With r2SCAN+rVV10, we obtain for BiGeTe3 [P-31m, #162] a mass density of 6.48 g/cm3, a formation energy with respect to competing phases of -28 meV per atom and a cohesive energy (E_coh) of 3.01 eV per atom.
Calculations on Mn8Ge [Fmmm, #69] with r2SCAN yield a mass density of 6.40 g/cm3, a formation energy with respect to competing phases of 28 meV per atom, a cohesive energy (E_coh) of 3.35 eV per atom and a N(EF) of 0.58 per eV per atom.
Experimentally, FeTe (P4/nmm) has a cohesive energy of 3.37 eV per atom (heats of formation). Experimentally, FeTe (tetragonal, P4/nmm) has a density of 6.8 g/cm³ (298 K). With r2SCAN+rVV10, we obtain for FeTe (iron telluride) [I-4m2, #119] a mass density of 5.53 g/cm3 and a cohesive energy (E_coh) of 3.62 eV per atom.
With r2SCAN+rVV10, we obtain for Ag2HgGeTe3S [P1] a mass density of 6.53 g/cm3, a formation energy with respect to competing phases of 35 meV per atom and a cohesive energy (E_coh) of 2.84 eV per atom.
Calculations on ZrTaN [P4/nmm] with r2SCAN+rVV10 yield a mass density of 11.02 g/cm3, a formation energy with respect to competing phases of 36 meV per atom, a cohesive energy (E_coh) of 7.66 eV per atom and a N(EF) of 0.47 per eV per atom.
Calculations on ZrAl2Ge [P4/mmm, #123] with r2SCAN yield a mass density of 5.22 g/cm3, a cohesive energy (E_coh) of 4.55 eV per atom and a N(EF) of 0.415 per eV per atom.
With PBEsol, we obtain for Ti2NbC3 [Pnma, #62] a mass density of 6.04 g/cm3, a formation energy with respect to competing phases of 0 meV per atom and a N(EF) of 0.28 per eV per atom.
Measurements on ReSi (FeSi type (B20), P213) find a density of 13.1 g/cm³ (X-ray). Calculations on ReSi [P4/nmm] with r2SCAN yield a mass density of 13.32 g/cm3, a formation energy with respect to competing phases of 56 meV per atom, a cohesive energy (E_coh) of 6.39 eV per atom and a N(EF) of 0.43 per eV per atom.
With r2SCAN, we obtain for Mn23B6 [Fm-3m, #225] a mass density of 6.76 g/cm3, a formation energy with respect to competing phases of 41 meV per atom, a cohesive energy (E_coh) of 3.99 eV per atom and a N(EF) of 0.57 per eV per atom.
Experiment gives Sr2SiS4 (monoclinic, P21/m) a density of 3.23 g/cm³ (X-ray density). With r2SCAN, we obtain for Sr2SiS4 [P21, #4] a mass density of 3.18 g/cm3 and a cohesive energy (E_coh) of 4.68 eV per atom.
Calculations on C4O8N8Cl4 [P21/c] with r2SCAN+rVV10 yield a mass density of 2.16 g/cm3, a formation energy with respect to competing phases of 821 meV per atom and a cohesive energy (E_coh) of 3.97 eV per atom.
With r2SCAN, we obtain for HfRh6SiP3 [P-6, #174] a mass density of 9.82 g/cm3, a formation energy with respect to competing phases of 53 meV per atom, a cohesive energy (E_coh) of 5.81 eV per atom and a N(EF) of 0.30 per eV per atom.
Calculations on NaMnF4 [P21/c, #14] with r2SCAN yield a mass density of 3.35 g/cm3, a formation energy with respect to competing phases of -25 meV per atom and a cohesive energy (E_coh) of 4.25 eV per atom.
With r2SCAN, we obtain for Mg6AgGa5 [Cmmm, #65] a mass density of 4.55 g/cm3, a formation energy with respect to competing phases of 46 meV per atom, a cohesive energy (E_coh) of 2.41 eV per atom and a N(EF) of 0.29 per eV per atom.
In the lab, Zr2Al3C4 (P63mc) shows a density of 4.73 g/cm³ (ceramic). Calculations on Zr2Al3C4 [P63/mmc, #194] with r2SCAN yield a mass density of 4.80 g/cm3, a formation energy with respect to competing phases of -8 meV per atom, a cohesive energy (E_coh) of 6.46 eV per atom and a N(EF) of 0.10 per eV per atom.
Calculations on MgCdS2 [I-42d, #122] with r2SCAN+rVV10 yield a mass density of 3.52 g/cm3, a formation energy with respect to competing phases of 29 meV per atom and a cohesive energy (E_coh) of 3.54 eV per atom.
Calculations on Hf2N (dihafnium nitride) [Pnnm, #58] (spin-unpolarized) with r2SCAN+rVV10 yield a mass density of 13.51 g/cm3, a cohesive energy (E_coh) of 7.47 eV per atom and a N(EF) of 0.372 per eV per atom.
With r2SCAN, we obtain for Gd2Tl [P63/mmc, #194] a mass density of 9.89 g/cm3, a formation energy with respect to competing phases of -16 meV per atom, a cohesive energy (E_coh) of 3.77 eV per atom and a N(EF) of 0.80 per eV per atom.
With r2SCAN, we obtain for Sc2Ir12Si7 [P-6] a mass density of 14.05 g/cm3, a formation energy with respect to competing phases of -10 meV per atom, a cohesive energy (E_coh) of 6.86 eV per atom and a N(EF) of 0.26 per eV per atom.
With HSE06, we obtain for AuGeSiP3 [Cm, #8] a mass density of 5.46 g/cm3 and a formation energy with respect to competing phases of 62 meV per atom.
With r2SCAN+rVV10, we obtain for Zn2In2S5 [R3m, #160] a mass density of 4.41 g/cm3, a formation energy with respect to competing phases of 86 meV per atom and a cohesive energy (E_coh) of 3.45 eV per atom.
With r2SCAN, we obtain for Hf2C [R-3m, #166] a mass density of 12.50 g/cm3, a formation energy with respect to competing phases of 38 meV per atom, a cohesive energy (E_coh) of 7.52 eV per atom and a N(EF) of 0.65 per eV per atom.
Calculations on Bi2MgMnO6 [P21/c, #14] with r2SCAN+U yield a mass density of 8.44 g/cm3 and a formation energy with respect to competing phases of 18 meV per atom.
With r2SCAN, we obtain for LiPtGa [P63/mmc, #194] a mass density of 11.25 g/cm3, a formation energy with respect to competing phases of 88 meV per atom, a cohesive energy (E_coh) of 4.03 eV per atom and a N(EF) of 0.23 per eV per atom.
With r2SCAN+rVV10, we obtain for Ag3Cd2In3Se8 [P-4] a mass density of 5.69 g/cm3, a formation energy with respect to competing phases of 2 meV per atom and a cohesive energy (E_coh) of 3.16 eV per atom.
Calculations on Sc4SeS4 [I4/m, #87] with r2SCAN yield a mass density of 3.58 g/cm3, a formation energy with respect to competing phases of 15 meV per atom, a cohesive energy (E_coh) of 5.54 eV per atom and a N(EF) of 0.36 per eV per atom.
Calculations on Ag8Os(BC2N2)(BC4N4)7(CN)N [P1, #1] with r2SCAN yield a mass density of 2.22 g/cm3, a formation energy with respect to competing phases of 628 meV per atom and a cohesive energy (E_coh) of 5.53 eV per atom.
With r2SCAN+rVV10, we obtain for Dy3GaO6 [Cmc21, #36] a mass density of 8.31 g/cm3 and a formation energy with respect to competing phases of -7 meV per atom.
With r2SCAN, we obtain for Hf4Mn2In5 [Pbam] a mass density of 10.34 g/cm3, a formation energy with respect to competing phases of 88 meV per atom, a cohesive energy (E_coh) of 4.14 eV per atom and a N(EF) of 0.51 per eV per atom.
Calculations on GdCuZn2 [Pnma] with r2SCAN+rVV10 yield a mass density of 8.40 g/cm3, a formation energy with respect to competing phases of 46 meV per atom, a cohesive energy (E_coh) of 3.24 eV per atom and a N(EF) of 0.52 per eV per atom.
With r2SCAN, we obtain for LiRhSn4 [I4/mcm, #140] a mass density of 7.73 g/cm3, a formation energy with respect to competing phases of -9 meV per atom, a cohesive energy (E_coh) of 3.67 eV per atom and a N(EF) of 0.20 per eV per atom.
Calculations on CoMnAs2O6 [C2/c] with r2SCAN+U yield a mass density of 4.80 g/cm3 and a formation energy with respect to competing phases of 135 meV per atom.